Q: What does r2SCAN+rVV10 give for an N atom (in C8H24N4Ta; bonded to 2 C and Ta; accepting an H bond from O; one of 4 alike) of the adsorbed product of the step O-H* + Ta(NMe2)5 → O-Ta(NMe2)4* + HNMe2 on low-cristobalite SiO2 (101) facet terminated by single silanols at 4.9/nm² (at a coverage of 0.61/nm²) (remark: the product may have lower forms)?
A: The minimum N–C bond length is 1.46 Å, the longest N–C bond length is 1.47 Å, the nitrogen–tantalum bond length is 2.07 Å, the H-bond distance as acceptor, measured to the H on the donor O is 1.72 Å and the vertical position with respect to the top non-H surface atom prior to adsorption is 1.9 Å.

Task: estimate the HSE06 on r2SCAN geometries result for a Zn atom (bonded to 4 O; 3.21 Å from the defect) at interstitial H (charge -1; as H on metal; nearest metals Zn at 1.6 Å, Zn at 1.9 Å, Zn at 2.6 Å, Ga at 2.8 Å and Zn at 3.2 Å) in amorphous In-Ga-Zn-O (In:Ga:Zn = 1:1:2) (remark: such values missed their lab check; a learned potential made the glass; usually not the lowest form at this charge).
Answer: ⁶⁷Zn quadrupole coupling C_Q (eQV_zz/h) 13.5 MHz